Simulation summary

BaSrPt2Sn6 (Amm2) | SevenNet-l3i5 (machine-learned potential) | volume 27.5 Å³/atom
orthorhombic Mg3CdTe4 (Pmm2, #25) | PBEsol | volume 33.6 Å³/atom